Calculated properties

W2CrMoO12 in Pmm2 / WC (remark: doubtful) / electron effective mass 0.73 m_e